| Crystal | Case | Method | Remark | Result |
|---|---|---|---|---|
| Si0.5Ge0.5(100)-(2×1), with one H on each dimer atom | reaction Ge-H* + SiMe3(NMe2) → Ge-SiMe3* + HNMe2 (SiMe3(NMe2) = (dimethylamino)trimethylsilane), 1.22 nm² cell | rev-vdW-DF2//r2SCAN+rVV10 | not checked against measurements; one random arrangement of the alloy | ΔE, separated reactants → adsorbed products -0.42 eV; overall reaction energy, separated reactants to separated products -0.12 eV; energy cost of desorbing the volatile by-product 0.30 eV |
| clean W(110) | Mo(C6H6)2 adsorbed on a full inhibitor layer of aniline (bound by aniline → C6H6N* + ½ H2; 2.0 per nm²), 1.48 nm² supercell, gas pressure 10 Pa | transition-state theory on rev-vdW-DF2//r2SCAN+rVV10 | not checked against measurements; a structure isn't fully relaxed; with estimated vibrations | log10 θeq of the intact molecule at 250 °C, neglecting reactions -5.8 |
| In-Ga-Zn oxide (amorphous, 3:1:2 metal atomic ratio) | 11 O atoms (those within 4 Å of the defect) at interstitial H (charge -1; as H on metal; nearest metals Zn at 1.7 Å, In at 1.9 Å, Ga at 2.4 Å, Zn at 3.2 Å and In at 3.3 Å) | r2SCAN | not checked against measurements; a learned potential made the glass; usually not the lowest form at this charge; without the cell's charged background, about 0.2 eV higher per unit of positive charge | site-averaged initial-state O 1s CLBE shift relative to the same sites without the defect -0.10 eV |
| bare Cu(100) | ordered monolayer of the phosphonic acid C6H7O3P (R-PO(OH)2 → RPO3H* + ½ H2, R = phenyl), 4.51 molecules per nm², 2 per cell | BEEF-vdW on rev-vdW-DF2 geometries | not checked against measurements | SAM formation energy per molecule vs the unfunctionalized surface and gas-phase precursor (negative if exothermic) -1.41 eV; work function of the bare surface 4.73 eV |
| gas-phase reaction Ti(SiH3)4 → Ti(SiH3)3 + SiH3 | - | PBE0-D3(BJ) | not checked against measurements; a species has a lower, rearranged form | reaction enthalpy for bond cleavage at 298 K 158.6 kJ mol⁻¹; entropy of reaction, ΔS_rxn (T = 298 K, P = 1 bar) 158 J/(mol K) |
| amorphous HfO2 with 6.7 OH/nm² | reaction MoCl5 → MoCl4* + Cl* at a full inhibitor layer of (dimethylamino)trimethylsilane (bound by SiMe3(NMe2) + H* → SiC3H9* + C2H7N; 2.5 per nm²), in-plane cell area 1.19 nm² | HSE06-D3(BJ)//r2SCAN+rVV10 | not checked against measurements; one patch of a glass that a learned potential made | TS energy relative to separated reactants 0.08 eV; activation energy Ea referenced to the adsorbed state 1.02 eV; inhibitor-induced shift in transition-state energy (inhibited minus uninhibited surface, each at its best site) 2.98 eV; ΔE, separated reactants → adsorbed products -0.11 eV |
| non-crystalline Ta2O5 | one Ar atom, passing through a ring of 5 Ta and 5 O at one periodic cell's bottleneck, centred 1.35 Å from the nearest atom of the undisturbed structure, closest contact 2.48 Å between Ar of the gas and O of the glass | r2SCAN+rVV10 | a learned potential made the glass; bonds of the glass change | length of the activated jump 6.9 angstrom; maximum net displacement of a glass atom in the jump over the barrier 0.9 angstrom; Em of that single hop from its higher-energy site (coarser settings) 2.50 eV; ETS − E(deeper site) for that single hop at coarser settings 3.03 eV |
| the gas-phase reaction Ca(NMe2)2 → CaH(NMe2) + MeN=CH2 | - | ωB97M-V//PBE0-D3(BJ) | not checked against measurements | molar enthalpy of reaction, Δ_rH_m, at 298 K 154.0 kJ mol⁻¹; G(products) − G(reactants) at 298 K and 1 bar 103 kJ mol⁻¹; G(products) − G(reactants) at 500 K and 1 bar 65 kJ mol⁻¹; G(products) − G(reactants) at 700 K and 1 bar 28 kJ mol⁻¹ |